First-principles data

crystal  space group  system  method  remark  result
(10-10)-oriented 180° domain wall in Al$_{0.926}$Mg$_{0.037}$Zr$_{0.037}$N with the wurtzite structure  -  IDB* zigzag inversion boundary, a single random decoration of 216 lattice sites  HSE06 on r²SCAN+rVV10 geometries  not checked against measurements  domain wall energy per unit area 218 mJ/m²; average activation energy per unit wall area for moving a flat domain wall by one step 472 mJ/m²
amorphous InGaZnO4 of low density (4.75 g/cm³)  -  Zn atom (bonded to 4 O at 1.95 to 2.09 Å), defect-free, quenched sample 5  LAK on r²SCAN geometries  such values missed their lab check; a learned potential made the glass  ⁶⁷Zn NMR quadrupolar coupling parameter C_Q 23.2 MHz
p(2×1)-O/Mo(110) (0.5 ML, threefold hollow)  -  surface Mo atom (bonded to H, O and 10 Mo, and to As of the adsorbate; 1.1 Å below the adsorbate-free surface's top heavy atom; one of 2 alike) beside reacted AsH3 (split into AsH (on Mo) and 2 × H (on Mo)), areal coverage of 0.89 per square nanometer  r²SCAN ΔSCF on r²SCAN+rVV10 geometries  its lab check passed, but had no case like this; other products may be lower  Mo 3d5/2 core-level binding energy (CLBE, Fermi-level reference, aligned to one measured peak) 228.07 eV; ΔE$_{B}$(Mo 3d5/2) relative to the substrate line 0.17 eV; Mo 3d5/2 core-level shift excluding final-state screening, relative to the same line of the substrate 0.24 eV; Mo 3d5/2 XPS shift due to final-state effects, measured from the substrate's own peak -0.07 eV
bare copper(111)  -  reaction Hf(MeCp)2Me(OMe) → Hf(MeCp)2(OMe)* + Me* (Hf(MeCp)2Me(OMe) = methoxo(methyl)bis(methylcyclopentadienyl)hafnium) at a full inhibitor layer of 3-hexyne (bound by hexyne → C6H9* + ½ H2; 2.7 per nm²), cell footprint 1.48 nm², gas pressure set to 10 Pa  transition-state theory on r²SCAN+rVV10  not checked against measurements; a product has no bond to the surface, and might desorb; an unconfirmed saddle; the inhibitors move aside, over an unknown barrier; with estimated vibrations  common logarithm of the rate coefficient for the reverse process (per second) at 250 °C -2.1
amorphous mixed oxide of indium, gallium and zinc in the atomic proportions 5:1:6  -  Zn atom (bonded to 4 O at 1.91 to 2.07 Å), defect-free quenched configuration #2  HSE06 on r²SCAN geometries  such values missed their lab check; a learned potential made the glass  ⁶⁷Zn NMR quadrupolar coupling parameter C_Q 31.3 MHz
the gas-phase ion-pair formation e⁻ + ScI2(OH) → ScI2⁺ + OH⁻ + e⁻  -  -  ωB97M-V//ωB97X-D3(BJ)  not checked against measurements  thermochemical threshold E$_{th}$(0 K) 10.81 eV
zinc-blende InP  F-43m  vacancy of In, charge -2, spin 1/2, about C3v symmetry, nucleus: In with 4 P at 2.56 Å, 6.36 Å from the atom with the most spin, mean of 3 alike  HSE  the isotropic part lacks core polarization  ¹¹⁵In isotropic hyperfine constant 7.03 MHz; anisotropic ¹¹⁵In hyperfine interaction constant b (A∥ = a + 2b) 3.33 MHz
fragmentation of adsorbed Ta(CH$_{3}$)$_{2}$Cl$_{2}$ into Ta(CH$_{3}$)Cl$_{2}$ and CH$_{3}$ adspecies on Si-terminated TaSi$_{2}$(10-12)  -  -  harmonic transition-state theory on optB88-vdW//rev-vdW-DF2  the same calculation in rev-vdW-DF2 missed its lab check on barriers; the surface itself rearranges; the saddle has no imaginary mode on a rigid slab; the saddle is mainly another motion than the bond's breaking  log10 of the forward rate constant in s⁻¹ at 200 °C 10.3; log10 of the forward rate constant in s⁻¹ at 300 °C 10.7; log10 of the forward rate constant in s⁻¹ at 400 °C 11.0; log10 k$_{b}$ (s⁻¹ per site, unit coverages) at 300 °C -0.1
MgO  Fm-3m  interstitial H next to interstitial H, charge -1, spin 1/2, about D2h symmetry, nucleus: Mg with 1 H at 2.04 Å and 6 O at 2.04 to 2.19 Å, 2.04 Å from the atom with the most spin, mean of 4 alike  r²SCAN on HSE06 geometries  this charge is never the stable one; the isotropic part lacks core polarization  A$_{iso}$(²⁵Mg) -1.89 MHz; ²⁵Mg axial hyperfine parameter b (A∥ = a + 2b) -0.87 MHz
gas-phase reaction AlMeCl2(OMe2) → AlMeCl2 + Me2O  -  -  a collision-limit estimate on r²SCAN-D4//PBE0-D3(BJ)  not checked against measurements  common logarithm of an upper bound on the high-pressure-limit rate constant in s⁻¹ at 200 °C 5.4; common logarithm of an upper bound on the high-pressure-limit rate constant in s⁻¹ at 300 °C 7.6; common logarithm of an upper bound on the high-pressure-limit rate constant in s⁻¹ at 400 °C 9.1
polar orthorhombic (Pca21) ZrO2 with Ca on 3.12% of the cation sites, compensating vacancies on 1.56% of the O sites and uncompensated vacancies on 3.12% of the O sites  -  stress-free, one quasi-random Zr31CaO61 cell  DFT-LDA  not checked against measurements  lattice constant a 5.212 Å; lattice constant b 5.016 Å; c-axis length 5.036 Å
ScRh3Si7  R-3c  -  r²SCAN  -  lattice parameter a (hexagonal setting) 7.527 Å; c-axis length of the hexagonal unit cell 19.632 Å